Computed values

According to PBEsol, In2CS (R3m) has an E_f of 0.25 eV atom⁻¹.

According to PBE, O₆RuSr₂Zr (I4/m) has an E_f of -2.55 eV atom⁻¹.

According to PBE+D3, AlB5N6 (Amm2) has an E_f of -1.06 eV atom⁻¹.

At the MACE-MPA-0 (machine-learned potential) level, Ge₄Si₃Sn₃ (Cm) shows an E_f of 0.08 eV atom⁻¹.